Computed values

## Ta on Cd2SeTe(001)
r2SCAN with HSE06 band edges results
remark: this method failed a lab check: a barrier's change between two contacts on one III–V crystal; this method failed a lab check: a barrier's change between two nitrides or other such compounds on Si or Ge
electron injection barrier: 0.243 eV
hole injection barrier: 0.854 eV

## Fm3̄m Rb₂PtCl₆(100) on top of Pm3̄m RbCaF₃(100)
r2SCAN+rVV10 with HSE06 band edges results
valence band step from RbCaF₃ to Rb₂PtCl₆: 1.84 eV
conduction band step from RbCaF₃ to Rb₂PtCl₆: -3.86 eV